Calculated properties

| Compound | Symmetry | Method | Energy of formation [eV/atom] |
|---|---|---|---|
| IrLa2CaO6 | Pc | DFT (r2SCAN) | -2.7 |
| Fe2Ni4K5O16 | P-3m1 | DFT (r2SCAN) | -1.3 |
| Co2IrSn | P-3 | DFT (r2SCAN) | 0.1 |
| Sn2CrO6 | P42/mnm | r2SCAN+U+rVV10 | -2.0 |
| ZrHfFeS5 | P21/m | r2SCAN+rVV10 | -1.5 |
| Rb5GeO3N2H3 | P-1 | B3LYP | -1.0 |
| Ga2MnCl8 | Pc | r2SCAN+U+rVV10 | -1.4 |
| Mn2Mg3N4 | Cm | DFT (r2SCAN) | -0.8 |